rMS-RPBEl predicts that Nb2Mo4RuPt intermetallic (#47) has an electronic DOS in a window of about ±0.2 eV centered on the Fermi energy of 1.033 states/eV per atom. MS2 predicts that NbZn2Mg intermetallic (#123) has an electronic DOS in a window of about ±0.2 eV centered on the Fermi energy of 0.457 states/eV per atom and a Fermi velocity averaged over the Fermi surface of 4.400 10⁵ m/s. DFT-LDA predicts that A15 V3Ge (#223) has an electronic DOS in a window of about ±0.2 eV centered on the Fermi energy of 1.581 states/eV per atom. r2SCAN meta-GGA predicts that Ga4HgZnAg2Sm2 (#21) has an electronic DOS in a window of about ±0.2 eV centered on the Fermi energy of 0.886 states/eV per atom, a spin polarisation near the Fermi level of 51.16 % and a largest local magnetic moment (spin contribution) of 5.644 μ_B. TM predicts that manganese gallium germanide (Mn2Ga2Ge) (#164) (remark: doubtful: the cell isn't fully relaxed) has an electronic DOS in a window of about ±0.2 eV centered on the Fermi energy of 0.529 states/eV per atom, a spin polarisation near the Fermi level of 17.42 % and a largest local magnetic moment (spin contribution) of 2.113 μ_B. GGA-PBEsol predicts that vanadium hydride (VH) (#66) (constrained to the TaH lattice) has an electronic DOS in a window of about ±0.2 eV centered on the Fermi energy of 0.506 states/eV per atom and a Fermi velocity averaged over the Fermi surface of 3.105 10⁵ m/s. r²SCAN+SOC gives La4Cd3Ga (R-3m) (on the lattice of La4Zn3Ga) an electronic DOS in a window of about ±0.2 eV centered on the Fermi energy of 1.128 states/eV per atom. r²SCAN+SOC gives tantalum niobium carbide (TaNb3C3) (#160) an electronic DOS in a window of about ±0.2 eV centered on the Fermi energy of 0.279 states/eV per atom. r2SCAN meta-GGA predicts that Mg4CuGa intermetallic (#97) has an electronic DOS in a window of about ±0.2 eV centered on the Fermi energy of 0.360 states/eV per atom, an unscreened plasma energy averaged over polarisation directions of 6.378 eV, an in-plane Drude plasma frequency of 6.373 eV, a Drude plasma energy ħω_p along the c axis of 6.389 eV, a bulk resistivity × MFP, directional mean of 11.59 10⁻¹⁶ Ω m² and a ρ0λ within the basal plane of 11.24 10⁻¹⁶ Ω m². r2SCAN meta-GGA gives Ba4C3F (Pm-3m) (on the lattice of Ba4O3F) an electronic DOS in a window of about ±0.2 eV centered on the Fermi energy of 1.111 states/eV per atom. r2SCAN meta-GGA predicts that Sr2AgGa intermetallic (#225) has an electronic DOS in a window of about ±0.2 eV centered on the Fermi energy of 0.774 states/eV per atom, a Fermi velocity averaged over the Fermi surface of 4.708 10⁵ m/s, an unscreened plasma energy averaged over polarisation directions of 4.218 eV and a bulk resistivity × MFP, directional mean of 15.36 10⁻¹⁶ Ω m². GGA-PBEsol predicts that Nb2CrMn (Fm-3m) has an electronic DOS in a window of about ±0.2 eV centered on the Fermi energy of 0.799 states/eV per atom, a Hill-averaged shear modulus GH of 86.00 GPa, a Hill-averaged Young's modulus of 229.6 GPa, a c11 of 421.5 GPa, a c12 of 136.5 GPa and a c44 of 60.56 GPa. HSE06 hybrid DFT predicts that Ta2Co intermetallic (#140) (+2% equibiaxial strain in (110)) (remark: doubtful: the average over energy may be far from the value at the Fermi level itself, and can even change the other way) has an electronic DOS in a window of about ±0.2 eV centered on the Fermi energy of 0.634 states/eV per atom. r²SCAN+D3(BJ)+SOC gives HfPtZn intermetallic (#63) an electronic DOS in a window of about ±0.2 eV centered on the Fermi energy of 0.363 states/eV per atom. r²SCAN+SOC gives Ta3Nb2Au (P4/mmm) an electronic DOS in a window of about ±0.2 eV centered on the Fermi energy of 0.908 states/eV per atom. TASK gives Ge3C (#156) an electronic DOS in a window of about ±0.2 eV centered on the Fermi energy of 0.106 states/eV per atom.